Computed values

We ran HSE06 on r2SCAN+rVV10 geometries on Y-substituted AlN in the layered hexagonal phase, kept flat, with Y at 33.3% cation-site occupancy (clamped to the wurtzite phase's (0001) plane at +2% biaxial strain, one quasi-random Al32Y16N48 cell) (remark: this method missed its lab check) and found that its calculated bandgap energy (counting any defect levels) is 2.52 eV. We ran r2SCAN on tetragonal (P42/nmc) HfO2 with Nd on 6.25% of the cation sites and compensating vacancies on 1.56% of the O sites (clamped to the polar phase's (111) plane at -2% biaxial strain, in its own lowest orientation, one quasi-random Hf30Nd2O63 cell) (remark: not checked against measurements; the tetragonal cell is distorted, and is tetragonal only on average; 4f levels left out) and found that its calculated bandgap energy (counting any defect levels) is 4.68 eV. When ZrO₂ with the monoclinic P21/c structure and dual cation substitution by La (3.12%) and V (3.12%) (stress-free, one quasi-random Zr30LaVO64 cell) is calculated with PBEsol (remark: not checked against measurements), the calculated bandgap energy (counting any defect levels) is 1.77 eV. We ran HSE06 on r2SCAN+rVV10 geometries on polar orthorhombic (Pca21) HfO2 with Y on 6.25% of the cation sites and V on 6.25% of the cation sites (stress-free, one quasi-random Hf28Y2V2O64 cell) (remark: not checked against measurements) and found that its calculated bandgap energy (counting any defect levels) is 3.11 eV. We ran DD-PBE0 on r2SCAN+rVV10 geometries on RP-phase Sr₄Ti₃O₁₀ with 2 Sn_Ti per 2 f.u. (lowest arrangement found, stress-free, space group Cmce) (remark: not checked against measurements; the Ruddlesden-Popper cell can't hold tilts that may lower it; functionals give different space groups) and found that its calculated bandgap energy is 3.77 eV. When HfO₂ with the monoclinic P21/c structure and dual cation substitution by Si (3.12%) and Ce (3.12%) (stress-free, one quasi-random Hf30SiCeO64 cell) is calculated with HSE06 (remark: not checked against measurements), the calculated bandgap energy (counting any defect levels) is 4.24 eV. We ran HSE06 on r2SCAN+rVV10 geometries on Mg-Ge co-doped wurtzite GaN with 8.33% Mg and 8.33% Ge on the cation sites (stress-free, one quasi-random Ga40Mg4Ge4N48 cell) (remark: this method missed its lab check) and found that its calculated bandgap energy (counting any defect levels) is 2.88 eV. We ran r2SCAN+rVV10 on ZnO, layered hexagonal, buckling suppressed by constraint, cation-site dopants Na (8.33%) and Sc (8.33%) (stress-free, one quasi-random Zn40Na4Sc4O48 cell) (remark: the same calculation in HSE06 missed its lab check) and found that its calculated bandgap energy (counting any defect levels) is 1.50 eV. When polar orthorhombic (Pca21) ZrO2 with In on 6.25% of the cation sites and compensating vacancies on 1.56% of the O sites (clamped to the polar phase's (001) plane at -2% biaxial strain, in its own lowest orientation, one quasi-random Zr30In2O63 cell) is calculated with HSE06 on r2SCAN+rVV10 geometries (remark: not checked against measurements), the calculated bandgap energy (counting any defect levels) is 4.95 eV. When monoclinic (P21/c) Hf0.5Zr0.5O2 with Ca on 6.25% of the cation sites and Ta on 12.5% of the cation sites (stress-free, one quasi-random Hf13Zr13Ta4Ca2O64 cell) is calculated with r2SCAN+rVV10 (remark: not checked against measurements), the calculated bandgap energy (counting any defect levels) is 4.06 eV. We ran HSE06 on r2SCAN+rVV10 geometries on La-V co-doped Pbcn HfO₂ (3.12 cat.% La, 3.12 cat.% V) (stress-free, one quasi-random Hf30LaVO64 cell) (remark: not checked against measurements) and found that its calculated bandgap energy (counting any defect levels) is 3.61 eV. We ran HSE06 on r2SCAN+rVV10 geometries on Mg:HfO₂ in the antipolar Pbca phase, 6.25 cation% Mg, with compensating V_O on 3.12% of O sites (clamped to the polar phase's (001) plane at -2% biaxial strain, in its own lowest orientation, one quasi-random Hf30Mg2O62 cell) (remark: not checked against measurements) and found that its calculated bandgap energy (counting any defect levels) is 5.63 eV.